| Formula | Space group | Case | Theory | Result |
|---|---|---|---|---|
| IrNi5 | Cm, #8 | - | DFT (PBEsol) | bulk modulus 248 GPa |
| CaRu2As2 | I4/mmm, #139 | antimony atom occupying an arsenic lattice site, site fraction 1/10 | PET-OMAD-S (machine-learned potential) | substitution energy 0.79 eV |
| Y3CTe | Cmcm | (110) surface, 14.6 Å film | r2SCAN meta-GGA | surface energy 1.16 J/m2 |
| PbCd3Se2S2 | Cm | - | r2SCAN meta-GGA | mean electron effective mass 0.37 m_e |